{"compound": "gaseous GaFCl2⁺", "system": "doublet, cation of: dichlorofluorogallium", "method": "ωB97X-D3(BJ)", "gallium–fluorine distance [Å]": 1.686, "Ga–Cl interatomic distance (central atom to ligand) [Å]": 2.152, "Cl-Ga-Cl bond angle [°]": 79, "smallest Cl–Ga–F valence angle [°]": 140, "max. bond angle Cl-Ga-F [°]": 141}
{"compound": "gas-phase GaF3 + Al(C2H5)3 ligand-exchange product complex before dissociation into Ga(C2H5)F2 and Al(C2H5)2F", "system": "total electron spin 0", "method": "ωB97X-D3(BJ)", "gallium–fluorine distance for the bond that the reaction cleaves [Å]": 1.94, "MBO of the Ga–F bond that breaks in the reaction": 0.48, "aluminum–carbon distance for the bond that the reaction cleaves [Å]": 4.23, "MBO of the Al–C bond that breaks in the reaction": 0.00, "distance between the Ga and C atoms that become bonded in the reaction [Å]": 1.94, "gallium-carbon bond order from Mayer analysis for the bond that the reaction forms": 1.07}
{"compound": "reactant complex (RC) of the protolysis GaF3(g) + HCl(g) → GaClF2(g) + HF(g)", "system": "total electron spin 0", "method": "ωB97X-D3(BJ)", "gallium–fluorine distance for the bond that the reaction cleaves [Å]": 1.76, "MBO of the Ga–F bond that breaks in the reaction": 0.97, "hydrogen–chlorine distance for the bond that the reaction cleaves [Å]": 1.29, "MBO of the H–Cl bond that breaks in the reaction": 0.94, "distance between the Ga and Cl atoms that become bonded in the reaction [Å]": 2.52, "gallium-chlorine bond order from Mayer analysis for the bond that the reaction forms": 0.35}
{"compound": "gas-phase GaF3 + BCl3 ligand-exchange product complex before dissociation into GaClF2 and BCl2F", "system": "total electron spin 0", "method": "ωB97X-D3(BJ)", "gallium–fluorine distance for the bond that the reaction cleaves [Å]": 4.72, "MBO of the Ga–F bond that breaks in the reaction": 0.00, "boron–chlorine distance for the bond that the reaction cleaves [Å]": 4.22, "MBO of the B–Cl bond that breaks in the reaction": 0.00, "distance between the Ga and Cl atoms that become bonded in the reaction [Å]": 2.11, "gallium-chlorine bond order from Mayer analysis for the bond that the reaction forms": 1.15}
{"compound": "silyl-transfer reaction GaF3 + SiH4 → Ga(SiH3)F2 + HF in the gas phase", "method": "ωB97X-D3(BJ)", "r(Ga–F) of the reacting bond in the first reactant [Å]": 1.73, "Ga-F Mayer BO (reacting bond, reactant 1)": 1.06, "Hirshfeld charge of Ga in the first reactant [e]": 0.83, "separation between the H and Si atoms of the second reactant's reacting bond [Å]": 1.48, "Mayer bond order of the second reactant's reacting hydrogen–silicon bond": 0.96}
{"compound": "gaseous GaF3(OMe2)", "system": "name: (dimethyl ether)trifluorogallium", "method": "ωB97X-D3(BJ)", "Ga–F interatomic distance (central atom to ligand) [Å]": 1.762, "gallium–oxygen distance [Å]": 1.997, "smallest F–Ga–F valence angle [°]": 116, "largest F–Ga–F bond angle [°]": 120, "smallest F–Ga–O valence angle [°]": 98, "max. bond angle F-Ga-O [°]": 100}
{"compound": "gas-phase ligand-exchange intermediate (reactants GaF3 + Al(CH3)2Cl, products GaClF2 + Al(CH3)2F)", "system": "in the singlet state, with the new bonds and those yet to be cleaved", "method": "ωB97X-D3(BJ)", "gallium–fluorine distance for the bond that the reaction cleaves [Å]": 1.91, "MBO of the Ga–F bond that breaks in the reaction": 0.52, "aluminum–chlorine distance for the bond that the reaction cleaves [Å]": 2.39, "MBO of the Al–Cl bond that breaks in the reaction": 0.53, "distance between the Ga and Cl atoms that become bonded in the reaction [Å]": 2.24, "gallium-chlorine bond order from Mayer analysis for the bond that the reaction forms": 0.72}
{"compound": "gas-phase ligand-exchange intermediate (reactants GaF3 + BH3, products GaHF2 + BH2F)", "system": "in the singlet state, with the new bonds and those yet to be cleaved", "method": "ωB97X-D3(BJ)", "gallium–fluorine distance for the bond that the reaction cleaves [Å]": 1.93, "MBO of the Ga–F bond that breaks in the reaction": 0.49, "boron–hydrogen distance for the bond that the reaction cleaves [Å]": 1.39, "MBO of the B–H bond that breaks in the reaction": 0.47, "distance between the Ga and H atoms that become bonded in the reaction [Å]": 1.68, "gallium-hydrogen bond order from Mayer analysis for the bond that the reaction forms": 0.49}
{"compound": "gaseous GaF3(NMe3)", "method": "PBE0-D3(BJ)", "R(Ga-F), central atom-ligand [Å]": 1.754, "R(Ga-N), central atom-ligand [Å]": 2.030, "partial charge on the central Ga from IAO population analysis [e]": 1.43, "net Bader charge on the Ga center [e]": 2.04}
{"compound": "gas-phase ligand-exchange intermediate (reactants GaF3 + AlH3, products GaHF2 + AlH2F)", "system": "in the singlet state, with the new bonds and those yet to be cleaved", "method": "ωB97X-D3(BJ)", "gallium–fluorine distance for the bond that the reaction cleaves [Å]": 1.97, "MBO of the Ga–F bond that breaks in the reaction": 0.42, "aluminum–hydrogen distance for the bond that the reaction cleaves [Å]": 1.89, "MBO of the Al–H bond that breaks in the reaction": 0.35, "distance between the Ga and H atoms that become bonded in the reaction [Å]": 1.64, "gallium-hydrogen bond order from Mayer analysis for the bond that the reaction forms": 0.59}
{"compound": "reactant complex (RC) of the silylation GaF3(g) + Si2H6(g) → Ga(SiH3)F2(g) + SiH3F(g)", "system": "total electron spin 0", "method": "ωB97X-D3(BJ)", "gallium–fluorine distance for the bond that the reaction cleaves [Å]": 1.75, "MBO of the Ga–F bond that breaks in the reaction": 0.96, "bond length d_Si–Si of the cleaving bond [Å]": 2.33, "MBO of the breaking Si–Si bond": 0.93, "distance between the Ga and Si atoms that become bonded in the reaction [Å]": 2.95, "gallium-silicon bond order from Mayer analysis for the bond that the reaction forms": 0.14}
{"compound": "gaseous GaF2(OH)⁺", "system": "doublet, cation of: difluoro(hydroxo)gallium", "method": "ωB97X-D3(BJ)", "Ga–F interatomic distance (central atom to ligand) [Å]": 1.687, "gallium–oxygen distance [Å]": 2.026, "F-Ga-F bond angle [°]": 155, "smallest F–Ga–O valence angle [°]": 102, "max. bond angle F-Ga-O [°]": 103}
{"compound": "gaseous GaFBr⁺", "system": "singlet, cation of: bromofluorogallium", "method": "ωB97X-D3(BJ)", "gallium–fluorine distance [Å]": 1.675, "gallium–bromine distance [Å]": 2.146, "bond angle ∠(Br–Ga–F) [°]": 180}